DFT results

We ran EV93 on the (110) surface of Cs₂RbFeF₆ (space group Fm3̄m) (film thickness 13.0 Å) and found that its net magnetic moment is 0.50 μB/atom. In the lab, GaAs (zinc-blende, F-43m) shows a surface energy of 0.86 J/m² ((110) face). We ran GGA-PBEsol on the (001) surface of SC16 GaAs (film thickness 6.9 Å) and found that its surface energy is 0.39 J/m2. We ran HSE12s on the (010) surface of Pt₂AuZn₆ (space group C2/m) (film thickness 7.6 Å) and found that its density of states within about 0.2 eV of the Fermi level is 0.251 states/eV per atom. We ran vdW-DF2 on a (010) film of FeCo5 (about 10 Å thick, with Ni for the outermost Co) and found that its density of states within about 0.2 eV of the Fermi level is 0.960 states/eV per atom, its spin polarisation near the Fermi level is -66.70 % and its largest spin moment on one atom is 2.679 μB. When Pb substituting for In in SrLa2InN (space group P2/m) (1 in 6) is calculated with r²SCAN, the substitution energy is -0.77 eV. When the (10-11) surface of CoCu6 (space group R-3m) (10.8 Å film) is calculated with r²SCAN, the work function is 4.57 eV. When a neutral Ta vacancy in TiHfTaSe6 (space group P1) (36-atom cell, from the pure elements) is calculated with rVV10, the formation energy is 2.78 eV. We ran r²SCAN on a neutral S vacancy (V_S) in a sheet of Ga₂TeS (simulation box of 48 atoms) (remark: doubtful) and found that its electron affinity is 4.05 eV. We ran OFR2 on CaPtAl₃ (space group Fmm2) and found that its volume is 19.4 Å³/atom. When the (110) surface of Hf₂ZrIrN (space group Cmcm) (film thickness 12.4 Å) is calculated with HSE, the work function is 3.51 eV. We ran MACE-MPA-0 (machine-learned potential) on Pd11SiIn4 (space group Immm) (middle pair) and found that its interaction energy of the pair (negative for attraction) is -0.497 eV. We ran GGA-PBEsol on Al substituting for Sn (Al_Sn) in Ba₄PbSn₃O₁₂ (space group Im3̄m) (on 1 of 6 sublattice sites) and found that its density of states within about 0.4 eV of the Fermi level is 0.464 states/eV per atom.